1. Sn₂PdRhBa (space group P4/nmm): r2SCAN absorption of a small sphere in water (400 to 700 nm) 29 μm²/μm³, absorption of a small sphere in water (700 to 1350 nm) 5.2 μm²/μm³
2. Bi₂Au₄Sr₃ (space group C2/m): r2SCAN+rVV10 absorption of a small sphere in water (400 to 700 nm) 19 μm²/μm³, absorption of a small sphere in water (700 to 1350 nm) 6.2 μm²/μm³
3. Pd5CuGe (space group C2/c): r2SCAN absorption of a small sphere in water (400 to 700 nm) 18 μm²/μm³, absorption of a small sphere in water (700 to 1350 nm) 4.4 μm²/μm³
4. SnInMg₂ (space group P4/mmm): r2SCAN absorption of a small sphere in water (400 to 700 nm) 7.6 μm²/μm³, absorption of a small sphere in water (700 to 1350 nm) 3.6 μm²/μm³
5. YNi2Zn9 (space group I41/amd): r2SCAN absorption of a small sphere in water (400 to 700 nm) 14 μm²/μm³, absorption of a small sphere in water (700 to 1350 nm) 4.8 μm²/μm³
6. Sn₂ScY₃C (space group Immm): r2SCAN absorption of a small sphere in water (400 to 700 nm) 17 μm²/μm³, absorption of a small sphere in water (700 to 1350 nm) 4.3 μm²/μm³
7. Ni₂MgY₃ (space group P4/mmm): r2SCAN absorption of a small sphere in water (400 to 700 nm) 23 μm²/μm³, absorption of a small sphere in water (700 to 1350 nm) 8.7 μm²/μm³
8. Zn₆RhMg₂ (space group P4₂/mnm): r2SCAN absorption of a small sphere in water (400 to 700 nm) 14 μm²/μm³, absorption of a small sphere in water (700 to 1350 nm) 3.4 μm²/μm³
9. Ga₂PdRh₄Sc (space group P4/mmm): r2SCAN absorption of a small sphere in water (400 to 700 nm) 13 μm²/μm³, absorption of a small sphere in water (700 to 1350 nm) 4.0 μm²/μm³
10. Y2CuIn3 (space group P3m1): r2SCAN absorption of a small sphere in water (400 to 700 nm) 13 μm²/μm³, absorption of a small sphere in water (700 to 1350 nm) 3.4 μm²/μm³
11. Zr4IrPd (space group Cmmm): r2SCAN absorption of a small sphere in water (400 to 700 nm) 14 μm²/μm³, absorption of a small sphere in water (700 to 1350 nm) 4.0 μm²/μm³
12. Ir₃Nb₂Zr₃ (space group P6₃/mcm): r2SCAN absorption of a small sphere in water (400 to 700 nm) 11 μm²/μm³, absorption of a small sphere in water (700 to 1350 nm) 4.0 μm²/μm³
13. AgZn3 (space group Imm2): r2SCAN absorption of a small sphere in water (400 to 700 nm) 9.0 μm²/μm³, absorption of a small sphere in water (700 to 1350 nm) 4.1 μm²/μm³
14. GaPdMg₆Ba₂ (space group R3̄m): r2SCAN absorption of a small sphere in water (400 to 700 nm) 20 μm²/μm³, absorption of a small sphere in water (700 to 1350 nm) 5.1 μm²/μm³
15. Al₇Zn₂ (space group P3̄1m): r2SCAN absorption of a small sphere in water (400 to 700 nm) 3.3 μm²/μm³, absorption of a small sphere in water (700 to 1350 nm) 0.96 μm²/μm³
16. Ru₂SmGe₂ (space group I4/mmm): r2SCAN absorption of a small sphere in water (400 to 700 nm) 17 μm²/μm³, absorption of a small sphere in water (700 to 1350 nm) 8.0 μm²/μm³
17. CaSnB (space group P-6m2): r2SCAN absorption of a small sphere in water (400 to 700 nm) 10 μm²/μm³, absorption of a small sphere in water (700 to 1350 nm) 12 μm²/μm³
18. Cd₃Nb (space group Pm3̄m): r2SCAN absorption of a small sphere in water (400 to 700 nm) 14 μm²/μm³, absorption of a small sphere in water (700 to 1350 nm) 7.6 μm²/μm³
19. MgAgAu4 (space group C2/m): r2SCAN absorption of a small sphere in water (400 to 700 nm) 31 μm²/μm³, absorption of a small sphere in water (700 to 1350 nm) 2.1 μm²/μm³
20. Pt5Ge2 (space group C2/c): r2SCAN absorption of a small sphere in water (400 to 700 nm) 14 μm²/μm³, absorption of a small sphere in water (700 to 1350 nm) 3.8 μm²/μm³
21. Au4GaAl (space group P21/c): r2SCAN absorption of a small sphere in water (400 to 700 nm) 15 μm²/μm³, absorption of a small sphere in water (700 to 1350 nm) 3.6 μm²/μm³
22. LaSbO (space group C2/m): r2SCAN absorption of a small sphere in water (400 to 700 nm) 14 μm²/μm³, absorption of a small sphere in water (700 to 1350 nm) 6.0 μm²/μm³
23. Sn₂Ca₅ (space group Cccm): r2SCAN absorption of a small sphere in water (400 to 700 nm) 16 μm²/μm³, absorption of a small sphere in water (700 to 1350 nm) 3.1 μm²/μm³
24. Al₅Rh₆Zr (space group Cmmm): r2SCAN absorption of a small sphere in water (400 to 700 nm) 14 μm²/μm³, absorption of a small sphere in water (700 to 1350 nm) 5.9 μm²/μm³